Calculations on B on C's site in 4H-SiC in P63mc (4H polytype, charge 0, spin 1/2, on the quasi-cubic site of C, about C1 symmetry, nucleus: B with 4 Si at 1.92 to 1.99 Å, part of the defect and with the most spin) with HSE06 (remark: in a test radical the isotropic part was over 25% off the all-electron value) yield an isotropic ¹¹B hyperfine coupling a of 7.55 MHz and an axial ¹¹B hyperfine coupling b (A∥ = a + 2b) of 23.2 MHz.

Calculations on C on N's site in h-BN in P63/mmc (at the measured lattice, charge 0, spin 1/2, about D3h symmetry, nucleus: B with 3 N at 1.44 to 1.46 Å, 2.9 Å from the atom with the most spin, mean of 3 alike) with PBEsol on HSE06 geometries yield an isotropic ¹¹B hyperfine coupling a of -1.27 MHz, an axial ¹¹B hyperfine coupling b (A∥ = a + 2b) of -0.53 MHz, a quadrupole coupling eQVzz/h of ¹¹B of 3.49 MHz and a net spin on the atom (in its Voronoi cell) of 0.011 electrons.